With PET-OMAD-S (machine-learned potential), we obtain for Al2CO (aluminium monoxycarbide) [I-42d] a volume per atom of 11.2 A^3/atom. Calculations on CaTlSeCl [R3m] (on the lattice of CaTlSeBr) with r2SCAN+rVV10 (remark: without LO-TO splitting) yield a top zone-centre optical mode of 221 cm-1. Calculations on wurtzite beryllia (biaxial ε∥ = -2%, (10-10) plane) with HSE yield a computed smallest direct gap of 9.883 eV. Experiment gives unstrained BeO (P63mc) a band gap of 10.6 eV. With AM05, we obtain for ScZrIn [I4mm] a DOS within ~0.2 eV of EF of 0.689 states/eV per atom and a mean Fermi velocity ⟨vF⟩ of 3.752 10⁵ m/s.